P replacing Al at the coincidence interface between RuAl(110) and Ti(0001) (one solute per 1.26 nm² of interface, lattice-matched at 10:18 surface cells with a 5.3° twist, mismatch strain of -2.2% and -4.2% taken up by Ti) was studied in RPBE (remark: not checked against measurements; an idealized interface, with no sites tried inside the Ti), where its ΔE_seg for the lowest-energy segregation site, bulk RuAl substitutional reference (negative = attractive) equals -0.18 eV.
substitutional Sn on the Al site at the Σ3 (111)[1-10] symmetric tilt grain boundary of CsCl-type RuAl (substitutional at the most open Al site, one solute per 0.62 nm²) was studied in r2SCAN (remark: not checked against measurements), where its segregation energy from substitutional solution in the RuAl bulk (negative when the solute is bound) equals -0.29 eV.